formula; symmetry; method; net magnetic moment [μB/atom]
Ti3VPd; Ima2; DFT (r2SCAN); 0.02
Ni4GeVO8; I-4m2; r²SCAN+U; 0.00
orthorhombic Sc₂MnPd₅; Pbam; DFT (r2SCAN); 0.58
Tl2NiVF6; Fm-3m; r²SCAN+U; 0.50